Crystal; Symmetry; System; Method; Result
In3Te2; P-3m1; (0001) surface; the study of adsorption in BEEF-vdW (on RPBE's structures); "σ(E_ads) of CO from the BEEF-vdW ensemble 0.06 eV; σ(E_ads) of COOH from the BEEF-vdW ensemble 0.18 eV; σ_BEEF-vdW(ΔE_ads(CO) − ΔE_ads(COOH)) 0.14 eV"
monoclinic ordered Mo2Ga0.5Al0.5B2; P2/c; (010) surface plane, slab: large; the study of adsorption in BEEF-vdW (on RPBE's structures); σ(E_ads) of CO from the BEEF-vdW ensemble 0.29 eV